DFT results

| Compound | Symmetry | Case | Functional | Remark | Result |
|---|---|---|---|---|---|
| Ti-Mn-Cu compound Ti₈MnCu₃ | P4/mmm | Pt incorporated on the Cu sublattice (Pt_Cu) (site 1 of 2), 1 of 12 replaced | r2SCAN meta-GGA | - | cell length a 2.955 Å; c lattice constant 20.71 Å; average distance from the dopant site to its 12 nearest neighbors 2.799 Å; volume change per atom 0.349 % |
| CeNiAs (cerium nickel arsenide) | P6̄m2 | Al incorporated on the As sublattice (Al_As), 1 of 8 replaced | GGA-PBEsol | - | cell length a 4.085 Å; c lattice constant 3.845 Å; average distance from the dopant site to its 3 nearest neighbors 2.363 Å; volume change per atom 0.435 % |
| Ba-Ca-Zn compound BaCaZn | P4/mmm | Sr incorporated on the Ba sublattice (Sr_Ba), 25% Sr doping | r2SCAN meta-GGA | - | cell length a 3.897 Å; c lattice constant 14.14 Å; average distance from the dopant site to its 4 nearest neighbors 3.338 Å; volume change per atom -2.457 % |
| thortveitite-type O₇Si₂Y₂ | - | Ti incorporated on the Si sublattice (Ti_Si), 1 of 6 replaced | HSE06 hybrid DFT | - | cell length a 6.864 Å; unit cell dimension b 9.045 Å; c lattice constant 4.812 Å; average distance from the dopant site to its 4 nearest neighbors 1.795 Å; volume change per atom 2.111 % |
| β-Cu₃O₈V₂ | - | Fe incorporated on the Cu sublattice (Fe_Cu) (site 2 of 2), 1 of 6 replaced | r2SCAN meta-GGA | not the ground state | cell length a 6.277 Å; unit cell dimension b 7.959 Å; c lattice constant 6.417 Å; average distance from the dopant site to its 4 nearest neighbors 1.941 Å; volume change per atom 0.415 % |
| Rh-Sn compound Rh₇Sn | Fm3̄m | - | r2SCAN meta-GGA | - | cell length a 7.718 Å |
| Y₅Ge₃ (yttrium germanide) | P6₃/mcm | Cd incorporated on the Ge sublattice (Cd_Ge), 1 of 12 replaced | r2SCAN meta-GGA | - | cell length a 8.522 Å; c lattice constant 6.486 Å; average distance from the dopant site to its 11 nearest neighbors 3.268 Å; volume change per atom 1.345 % |
| Ca-Mg-La compound CaMg₂La | Fm3̄m | - | r2SCAN meta-GGA | - | cell length a 7.955 Å |